Simulation summary

compound; case; method; remark; ΔE_seg from a substitutional site in bulk Al3Sc (negative = attractive) [eV]
Al3Sc (L12, Cu3Au structure type), Σ5 (310)[001] symmetric tilt GB, Ru on Sc site; solute swapped for a Sc atom 1.9 Å from the plane of the boundary, one per 1.06 nm² of boundary area; r²SCAN; not checked against measurements; -0.81